First-principles data

crystal, symmetry, method, rigidity modulus [GPa], E [GPa]
GaAlN2, Pmn21, r2SCAN+rVV10, 121, 304